Computed values

When MgPbSe2 in R3m is calculated with PBEsol (remark: doubtful), the hole mass (harmonic mean over directions) is 0.576 m_e. We ran PBEsol on AlAs2Ga2Sb in Cm (biaxial ε_∥ = -1%, (001) plane) and found that its hole mass (harmonic mean over directions) is 0.106 m_e, its energy relative to the unstrained cell is 1.916 meV/atom and its mean in-plane stress, positive in tension is -1.204 GPa. When vacancy-ordered double perovskite cesium hexachlorostannate (biaxial ε_∥ = +2.4%, (001) plane) is calculated with vdW-DF-cx (remark: doubtful), the hole mass (harmonic mean over directions) is 1.717 m_e. We ran GLLB-SC on BeCd4Se2Te4Zn in P3m1 and found that its hole mass (harmonic mean over directions) is 0.279 m_e. We ran LAK on ordered Mg0.5Zn0.5Se in P-4m2 (biaxial ε_∥ = +0.5%, (100) plane) and found that its hole mass (harmonic mean over directions) is 0.452 m_e, its energy relative to the unstrained cell is 0.449 meV/atom and its mean in-plane stress, positive in tension is 0.568 GPa. When GeN8Si3Zn4 in P-4 (biaxial ε_∥ = -0.8%, (110) plane) is calculated with r²SCAN (remark: doubtful), the hole mass (harmonic mean over directions) is 1.288 m_e. When Hf3N2O3 in Cmcm (pressure: 6 GPa) is calculated with rSCAN, the hole mass (harmonic mean over directions) is 1.000 m_e. We ran rev-vdW-DF2 on ordered Sn0.5Ge0.5Se in Pmn21 (biaxial ε_∥ = -0.8%, (010) plane) (remark: doubtful: the gap is so narrow that the bands may be inverted) and found that its hole mass (harmonic mean over directions) is 0.213 m_e. When Ge2N2O in Cmc21 (biaxial ε_∥ = -3%, (010) plane) is calculated with revPBE+D3(BJ) (remark: doubtful), the hole mass (harmonic mean over directions) is 1.581 m_e. We ran r²SCAN+D3(BJ)-ATM on O3P4S3 in C2 and found that its hole mass (harmonic mean over directions) is 1.154 m_e. We ran PBEsol+D3 on Ga2PAs in Pmn21 (+1% biaxial strain in the (001) plane) and found that its hole mass (harmonic mean over directions) is 0.150 m_e. When Mg5O7Zn2 in C2/m is calculated with PBE+D3(BJ) (remark: doubtful: the cell isn't fully relaxed), the hole mass (harmonic mean over directions) is 1.572 m_e. When NaZnHBr2 in Pmmm is calculated with r²SCAN+D3(BJ), the hole mass (harmonic mean over directions) is 0.828 m_e. When O10Ta3V in Pm (using the Ta3NbO10 cell parameters) is calculated with PBEsol, the hole mass (harmonic mean over directions) is 2.972 m_e. We ran PBE on ordered Sn0.5Ge0.5N in Ima2 (biaxial ε_∥ = +0.5%, (001) plane) and found that its hole mass (harmonic mean over directions) is 0.638 m_e, its energy relative to the unstrained cell is 0.400 meV/atom and its mean in-plane stress, positive in tension is 1.076 GPa. When cubic Y2O3 in Ia-3 is calculated with PBEsol (remark: doubtful), the hole mass (harmonic mean over directions) is 4.469 m_e.